First-principles data

| formula | symmetry | system | theory | remark | result |
|---|---|---|---|---|---|
| Li2PbF6 | P-31m | - | revTPSS | doubtful | directionally averaged hole effective mass (harmonic mean) 6.032 mₑ |
| monoclinic ordered CuAlS1.5Te0.5 | C2 | +1.5% (100) biaxial strain | LDA | - | E_strain 2.423 meV/atom; mean in-plane stress σ∥ (positive = tensile) 1.295 GPa |
| orthorhombic ordered Zn0.5Cd0.5Br2 | P2221 | - | PET-MAD-S 1.6 (machine-learned potential) | - | incompressibility 9 GPa |
| D1a WNi4 | - | +2% uniaxial strain parallel to [100] | PBEsol | without LO-TO splitting | highest Γ-point phonon frequency 270 cm^-1 |